Calculated properties

cubic NbFeIrAl (F-43m), neutral Ir_Nb center, 32-atom supercell, elemental reference states
functional: PBEsol
defect formation energy: 1.24 eV

monoclinic V2O5 (Cc), neutral v_O center (site 3 of 5), 28-atom host supercell, V-rich regime
functional: SCAN+rVV10
remark: doubtful: it includes the strain energy of another functional's geometry
defect formation energy: -0.07 eV

tetragonal Sr2YRh4Sb3 (P-4m2), neutral Sb_i center, 30-atom supercell, elemental reference states
functional: optB88-vdW
remark: doubtful: it includes the strain energy of another functional's geometry
defect formation energy: 1.89 eV

Cu2ZnO4 (R3m), neutral O vacancy (site 2 of 4), 28-atom cell, from the pure elements
functional: HSE06
remark: doubtful: it includes the strain energy of another functional's geometry
defect formation energy: -1.74 eV

tetragonal USiS (P4/nmm), neutral V_S center, 24-atom supercell, elemental reference states
functional: r2SCAN
remark: doubtful: it includes the strain energy of another functional's geometry
defect formation energy: 4.09 eV

Sr5Si2Bi (I4/mcm), neutral Bi vacancy, 32-atom cell, from the pure elements
functional: vdW-DF3-opt2
remark: doubtful: it includes the strain energy of another functional's geometry
defect formation energy: 3.28 eV

Sr4AuN2I (R-3m), neutral Au-on-I antisite, 32-atom cell, from the pure elements
functional: r2SCAN
defect formation energy: 2.55 eV

HfSnS2Te2 (P3m1), neutral Te vacancy (site 2 of 4), 36-atom cell, from the pure elements
functional: MACE-MPA-0 (machine-learned potential)
remark: doubtful: it includes the strain energy of another functional's geometry
defect formation energy: 2.14 eV

orthorhombic Sc5Ge2Te2 (Cmce), neutral Sc_Ge center, 36-atom supercell, elemental reference states
functional: r2SCAN
defect formation energy: 3.79 eV

In2AlPSb2 (Cm), neutral Sb vacancy (site 1 of 4), 36-atom cell, from the pure elements
functional: r2SCAN+D4
defect formation energy: 2.34 eV

orthorhombic Sc3InO2 (Pmmn), neutral In_Sc center (12-fold site), 24-atom supercell, elemental reference states
functional: r2SCAN+rVV10
defect formation energy: 2.67 eV

tetragonal BaPt2P2 (I4/mmm), neutral P_Pt center, 25-atom supercell, elemental reference states
functional: HSE06
remark: doubtful: it includes the strain energy of another functional's geometry
defect formation energy: 0.58 eV

hexagonal Y3CoAlS7 (P63), neutral Al_Y center, 24-atom supercell, elemental reference states
functional: PBEsol
defect formation energy: 3.77 eV

tetragonal Ag2CdGeTe4 (I-4), neutral Ge_Cd center, 32-atom supercell, elemental reference states
functional: LDA
remark: doubtful: it includes the strain energy of another functional's geometry
defect formation energy: 1.44 eV

tetragonal Na2CdGeO4 (I-4), neutral Ge_Na center (site 1 of 2), 40-atom supercell, elemental reference states
functional: MS1
remark: doubtful: it includes the strain energy of another functional's geometry
defect formation energy: 3.81 eV

hexagonal Ni3ZnSi2 (P6/mmm), neutral Zn_Si center, 36-atom supercell, elemental reference states
functional: PBEsol
defect formation energy: 1.14 eV